•N≡Si2Ga dangling bond with the N replaced by O, near the interface of Si3N4 on polar-face Al0.25Ga0.75N, 1.4 Å on the a-Si3N4 side of interface 1, Al0.25Ga0.75N(0001) metal face by TASK (remark: one site in one model; one charge is only metastable; the defect moves or rebonds away from this site; the same calculation in HSE06 missed its lab check) → 0/-1 CTL relative to the Al0.25Ga0.75N VBM 3.70 eV
near-interface N vacancy complexed with 2 H atoms at Al2O3/Al0.25Ga0.75N(0001), 1.5 Å deep in Al0.25Ga0.75N, interface 1, Ga-face (0001) Al0.25Ga0.75N/Al2O3 by DFT (r2SCAN) (remark: one site in one model; one charge is only metastable; the same calculation in HSE06 missed its lab check) → -1/-2 CTL relative to the Al0.25Ga0.75N VBM 3.87 eV, -2/-3 CTL relative to the Al0.25Ga0.75N VBM 4.00 eV
V_O near the interfaces of SiO2 on polar-terminated Al0.25Ga0.75N, 2.7 Å from the N-face Al0.25Ga0.75N (000-1) interface (interface 2) into the amorphous SiO2, bonded to 2 Si by HISS (remark: one site in one model; includes a wider rearrangement of the stack; not converged with the cell's size; the same calculation in HSE06 missed its lab check) → +2/0 CTL relative to the Al0.25Ga0.75N VBM 3.92 eV